Calculated properties

Compound; Symmetry; System; experimental value; Functional; Result
PdSbSe; P213; -; density 8.09 g/cm³ (milotaite, calculated from X-ray cell); r2SCAN; "volumetric mass density 7.82 g/cm^3; decomposition energy (negative if stable) -71 meV atom⁻¹; cohesive energy per atom 3.49 eV per atom; Fermi-level density of states 0.42 per eV per atom"
L12 Pd3Au; Pm-3m; -; -; r2SCAN; "volumetric mass density 13.74 g/cm^3; decomposition energy (negative if stable) -1 meV atom⁻¹; cohesive energy per atom 3.97 eV per atom; Fermi-level density of states 1.01 per eV per atom"
TlAu3Ti4C2; P-6m2; -; -; r²SCAN+rVV10; "volumetric mass density 11.09 g/cm^3; decomposition energy (negative if stable) 62 meV atom⁻¹; cohesive energy per atom 5.47 eV per atom; Fermi-level density of states 0.39 per eV per atom"
double perovskite MoMnSr2O6; P21/c; -; MoMnSr2O6 ((NH4)3FeF6 type, Fm-3m): density 5.516 g/cm³ (X-ray density); r²SCAN+U; "volumetric mass density 5.46 g/cm^3; decomposition energy (negative if stable) -14 meV atom⁻¹"
LiIn2N2; P63/mmc; -; -; r2SCAN; "volumetric mass density 6.16 g/cm^3; decomposition energy (negative if stable) 40 meV atom⁻¹; cohesive energy per atom 3.40 eV per atom"
AlMg2LiTe4; Pmn21; spin polarization neglected; -; r²SCAN+rVV10; "volumetric mass density 3.88 g/cm^3; cohesive energy per atom 3.29 eV per atom"
Cd6ZnS7HCl; Pm; -; -; r²SCAN+rVV10; "volumetric mass density 4.42 g/cm^3; decomposition energy (negative if stable) 27 meV atom⁻¹; cohesive energy per atom 2.97 eV per atom"
ordered Fe3Sn0.5Ge0.5; P-6m2; -; -; r2SCAN; "volumetric mass density 8.24 g/cm^3; decomposition energy (negative if stable) 93 meV atom⁻¹; cohesive energy per atom 4.35 eV per atom; Fermi-level density of states 0.55 per eV per atom"
AgVO4H2; C2/c; -; -; r²SCAN+rVV10; "volumetric mass density 4.45 g/cm^3; decomposition energy (negative if stable) 84 meV atom⁻¹; cohesive energy per atom 4.51 eV per atom"
Ho2BaTe4; Pnma; -; -; r²SCAN+rVV10; "volumetric mass density 6.66 g/cm^3; decomposition energy (negative if stable) -41 meV atom⁻¹"
orthorhombic FeCaO3; -; -; -; r²SCAN+U; "volumetric mass density 4.46 g/cm^3; decomposition energy (negative if stable) -18 meV atom⁻¹; Fermi-level density of states 0.12 per eV per atom"
Sc2PdAu; Fm-3m; -; -; r2SCAN; "volumetric mass density 8.76 g/cm^3; decomposition energy (negative if stable) 9 meV atom⁻¹; cohesive energy per atom 4.77 eV per atom; Fermi-level density of states 0.68 per eV per atom"
Ga2ScO2; R-3m; -; -; r2SCAN; "volumetric mass density 4.76 g/cm^3; decomposition energy (negative if stable) 197 meV atom⁻¹; cohesive energy per atom 5.16 eV per atom; Fermi-level density of states 0.16 per eV per atom"
Er3Co2Ge3; Cmcm; -; -; r2SCAN; "volumetric mass density 9.44 g/cm^3; decomposition energy (negative if stable) -6 meV atom⁻¹; Fermi-level density of states 0.32 per eV per atom"
IrTaSi; F-43m; -; -; r2SCAN; "volumetric mass density 12.86 g/cm^3; cohesive energy per atom 7.42 eV per atom"
NiSO4; Cmcm; -; density 4.01 g/cm³ (orthorhombic (I), X-ray density, X-ray diffraction); r2SCAN; "volumetric mass density 4.03 g/cm^3; decomposition energy (negative if stable) -97 meV atom⁻¹; cohesive energy per atom 4.57 eV per atom"
spinel CoO2; -; -; -; r²SCAN+U; volumetric mass density 4.91 g/cm^3
W2Ta14CsSi16N40; Amm2; -; -; r2SCAN; "volumetric mass density 7.05 g/cm^3; decomposition energy (negative if stable) 36 meV atom⁻¹; cohesive energy per atom 6.63 eV per atom; Fermi-level density of states 0.13 per eV per atom"
Cs4Te3Se; P2/m; -; -; r²SCAN+rVV10; "volumetric mass density 4.88 g/cm^3; decomposition energy (negative if stable) 7 meV atom⁻¹; cohesive energy per atom 2.78 eV per atom"
Ga15MnAs15Se; Cm; -; -; r2SCAN; "volumetric mass density 5.21 g/cm^3; decomposition energy (negative if stable) 36 meV atom⁻¹; cohesive energy per atom 3.30 eV per atom"
In2Zr3Sc3; R-3m; -; -; r2SCAN; "volumetric mass density 5.86 g/cm^3; decomposition energy (negative if stable) 46 meV atom⁻¹; cohesive energy per atom 4.54 eV per atom; Fermi-level density of states 1.01 per eV per atom"
BiPd; Pmma; spin polarization neglected; BiPd (sobolevskite, P63/mmc): density 11.88 g/cm³ (X-ray density); r²SCAN+rVV10; "volumetric mass density 11.68 g/cm^3; cohesive energy per atom 3.73 eV per atom; Fermi-level density of states 0.489 per eV per atom"
CoZr3CsAs2S2; R-3m; -; -; r2SCAN; "volumetric mass density 5.90 g/cm^3; decomposition energy (negative if stable) 43 meV atom⁻¹; cohesive energy per atom 5.14 eV per atom"
Pd3As; I-4; -; density 10.91 g/cm³ (Fe3P type, X-ray density); HSE06; "volumetric mass density 10.80 g/cm^3; decomposition energy (negative if stable) -38 meV atom⁻¹"